rev-vdW-DF2 gives Ru(PF3)4 adsorbed on Ru(0001) (remark: some starts fell apart, so it may be short-lived) a nearest-neighbour distance from adsorbate Ru to surface Ru of 2.65 Å, a shortest adsorbate-to-substrate P–Ru bond distance of 2.34 Å, a shortest adsorbate-to-substrate F–Ru bond distance of 2.30 Å, a longest ruthenium-phosphorus bond length in the adsorbate of 2.44 Å and a longest fluorine-phosphorus bond length in the adsorbate of 1.69 Å.